1. C3Hf2Ti2 (C2/m): r²SCAN formation energy -1.0 eV per atom
2. Se8Sn3Te (R-3m), interstitial selenium (Se_i), Δμ at the growth limit of lowest defect ΔH_f: r²SCAN+rVV10 with HSE06 band edges formation energy with Fermi level in mid gap 1.08 eV
3. Mg6GeO8 (Fm-3m), Li on Mg's site: r²SCAN with HSE06 band edges (remark: further charges may be stable) zero phonon line (electron capture at charge 0) 4.51 eV, relaxation energy (electron capture at charge 0) 1.39 eV, mean phonon energy (electron capture at charge 0) 66 meV, lower bound on the Huang Rhys factor (electron capture at charge 0) 21.0, classical barrier to nonradiative capture (electron capture at charge 0) 1.75 eV, emission peak if radiative (electron capture at charge 0) 3.12 eV
4. β-Ga2O3 (C2/m), Al on Ga's site: HSE (remark: shallow levels aren't counted) only stable charge 0 e